{"formula": "BeZnO2", "sg": "P3m1", "case": "(11-20) surface, 5.9 Å film", "xc": "LDA", "theoretical band gap [eV]": 2.88}
{"formula": "HfTa2Nb3N6", "sg": "Pm", "case": "Pb substituting for Nb (site 1 of 3), 1 in 6", "xc": "PBEsol", "density of states within about 0.4 eV of the Fermi level [states/eV per atom]": 0.284}
{"formula": "Rb2KCrF6", "sg": "Fm-3m", "case": "(110)-oriented surface, 9.5 Å thick film", "xc": "PBE", "largest spin moment on one atom [μB]": 2.360}
{"formula": "CrSbS3", "sg": "P3m1", "case": "sheet, 1 layer", "xc": "LDA", "remark": "doubtful: it includes the strain energy of another functional's geometry", "formation energy [eV/atom]": -0.28}